tetragonal Ta₇RaO₉ (space group P4/mmm) | Ziman's formula (on r²SCAN's electron-phonon coupling, with PBEsol's spin-orbit correction) | temperature coefficient of the phonon-limited resistivity at 300 K: 0.394 % per K